[HISS] hexagonal GeO2, substitutional Y on the Ge site (Y_Ge), net spin 1 μB at charge 0 and 0 μB at charge -1 (remark: the same atoms are lower as another defect; one vibration describes it poorly; such barriers missed their lab check, and real ones can be far lower): classical capture barrier from the configuration-coordinate curves (electron capture at charge 0) = 1.62 eV, Marcus capture barrier (electron capture at charge 0) = 0.90 eV, Marcus capture barrier (hole capture at charge -1) = 0.06 eV
[hybrid DFT (HSE06)] rutile SnO2 (space group P42/mnm), Sc on Sn's site, net spin 2 μB at charge +1 and 1 μB at charge 0 (remark: the carrier changes its orbital on the way; from an extrapolated curve; such barriers missed their lab check, and real ones can be far lower): classical capture barrier from the configuration-coordinate curves (electron capture at charge +1) = 0.28 eV, Marcus capture barrier (electron capture at charge +1) = 0.38 eV, classical capture barrier from the configuration-coordinate curves (hole capture at charge 0) = 0.16 eV, Marcus capture barrier (hole capture at charge 0) = 0.16 eV
[DFT (r2SCAN)] c-In2O3, defect pair of an O monovacancy and substitutional Hf on the In site (V_O–Hf_In), on the In site with 6 O neighbours at a mean 2.19 Å, net spin 1 μB at charge +2 and 0 μB at charge +1 (remark: the pair isn't bound at some charges; the host also self-traps holes; such barriers missed their lab check, and real ones can be far lower): classical capture barrier from the configuration-coordinate curves (hole capture at charge +1) = 0.26 eV
[hybrid DFT (HSE06)] 4H-SiC, defect pair of H in an interstitial position and substitutional Al on the Si site (H_i–Al_Si), on the quasi-cubic site of Si, net spin 1 μB at charge -1 and 0 μB at charge -2 (remark: one charge is never the lowest (negative U); the pair isn't bound at some charges; from an extrapolated curve; such barriers missed their lab check, and real ones can be far lower): classical capture barrier from the configuration-coordinate curves (hole capture at charge -2) = 0.64 eV
[DFT (r2SCAN)] alpha-Al2O3, substitutional Co on the Al site (Co_Al), net spin 0 μB at charge 0 and 1 μB at charge -1, in a metastable form at charge -1 (remark: a lower electronic state was found; from an extrapolated curve; such barriers missed their lab check, and real ones can be far lower): classical capture barrier from the configuration-coordinate curves (electron capture at charge 0) = 0.86 eV
[DFT (r2SCAN)] monoclinic Ga2O3, defect pair of H in an interstitial position and substitutional Fe on the Ga site (H_i–Fe_Ga), on the Ga site with 6 O neighbours at a mean 2.00 Å, net spin 5 μB at charge +1 and 4 μB at charge 0, in a metastable form at charge +1 (remark: from an extrapolated curve; such barriers missed their lab check, and real ones can be far lower): classical capture barrier from the configuration-coordinate curves (electron capture at charge +1) = 0.02 eV, Marcus capture barrier (electron capture at charge +1) = 0.03 eV
[DD-r2SCAN] monoclinic HfO2 (space group P21/c), Nb on Hf's site next to Si on Hf's site, net spin 1 μB at charge 0 and 2 μB at charge -1, in a metastable form at charge -1 (remark: from an extrapolated curve; such barriers missed their lab check, and real ones can be far lower): classical capture barrier from the configuration-coordinate curves (electron capture at charge 0) = 0.02 eV
[DFT (r2SCAN)] hexagonal GaN, defect pair of substitutional Mn on the Ga site and substitutional Ca on the Ga site (Mn_Ga–Ca_Ga), net spin 3 μB at charge 0 and 4 μB at charge -1 (remark: from an extrapolated curve; such barriers missed their lab check, and real ones can be far lower): classical capture barrier from the configuration-coordinate curves (hole capture at charge -1) = 0.34 eV
[HISS] alpha-quartz SiO2 (space group P3221), vacancy of Si next to interstitial H, net spin 1 μB at charge -2 and 0 μB at charge -3, in a metastable form at charge -3 (remark: one charge is never the lowest (negative U); an unsure charge correction; the carrier changes its orbital on the way; one vibration describes it poorly; such barriers missed their lab check, and real ones can be far lower): classical capture barrier from the configuration-coordinate curves (electron capture at charge -2) = 0.00 eV, Marcus capture barrier (electron capture at charge -2) = 0.02 eV
[DD-r2SCAN] hexagonal La2O3, substitutional Sn on the La site (Sn_La), net spin 0 μB at charge -1 and 1 μB at charge -2, in a metastable form at charge -1 (remark: one charge is never the lowest (negative U); one vibration describes it poorly; from an extrapolated curve; such barriers missed their lab check, and real ones can be far lower): classical capture barrier from the configuration-coordinate curves (electron capture at charge -1) = 0.28 eV, Marcus capture barrier (electron capture at charge -1) = 0.21 eV
[DFT (r2SCAN)] rock-salt MgO, substitutional Fe on the Mg site (Fe_Mg), net spin 4 μB at charge +2 and 5 μB at charge +1 (remark: from an extrapolated curve; such barriers missed their lab check, and real ones can be far lower): classical capture barrier from the configuration-coordinate curves (hole capture at charge +1) = 0.27 eV, Marcus capture barrier (hole capture at charge +1) = 0.28 eV
[DD-r2SCAN] HfSiO4 (space group I4_1/amd), substitutional Y on the Hf site (Y_Hf), net spin 1 μB at charge 0 and 0 μB at charge -1 (remark: the carrier changes its orbital on the way; from an extrapolated curve; such barriers missed their lab check, and real ones can be far lower): classical capture barrier from the configuration-coordinate curves (hole capture at charge -1) = 0.04 eV
[hybrid DFT (HSE06)] w-AlN, substitutional Pt on the Al site (Pt_Al), net spin 1 μB at charge -2 and 0 μB at charge -3 (remark: the carrier changes its orbital on the way; such barriers missed their lab check, and real ones can be far lower): classical capture barrier from the configuration-coordinate curves (electron capture at charge -2) = 0.07 eV, Marcus capture barrier (electron capture at charge -2) = 0.04 eV
[DD-r2SCAN] diamond cubic Si (space group Fd-3m), defect pair of interstitial Si and substitutional B (Si_i–B_Si), net spin 0 μB at charge +1 and 1 μB at charge 0 (remark: one charge is never the lowest (negative U); the carrier changes its orbital on the way; such barriers missed their lab check, and real ones can be far lower): classical capture barrier from the configuration-coordinate curves (hole capture at charge 0) = 0.09 eV
[hybrid DFT (HSE06)] InGaZnO4 (space group P2/m), defect pair of interstitial O and a Ga-on-Zn antisite defect (O_i–Ga_Zn), with its cations ordered, net spin 0 μB at charge +1 and 1 μB at charge 0, in a metastable form at charge +1 (remark: a lower electronic state was found; one charge is never the lowest (negative U); the pair isn't bound at some charges; one vibration describes it poorly; from an extrapolated curve; such barriers missed their lab check, and real ones can be far lower): classical capture barrier from the configuration-coordinate curves (electron capture at charge +1) = 0.77 eV, Marcus capture barrier (electron capture at charge +1) = 0.50 eV, Marcus capture barrier (hole capture at charge 0) = 0.12 eV
[HISS] cubic Y2O3, substitutional Cu on the Y site (Cu_Y), on the Y site with 6 O neighbours at a mean 2.28 Å, net spin 1 μB at charge +1 and 2 μB at charge 0, in a metastable form at charge +1 (remark: may be a broken-symmetry spin state; the host also self-traps holes; such barriers missed their lab check, and real ones can be far lower): classical capture barrier from the configuration-coordinate curves (hole capture at charge 0) = 0.00 eV, Marcus capture barrier (hole capture at charge 0) = 0.00 eV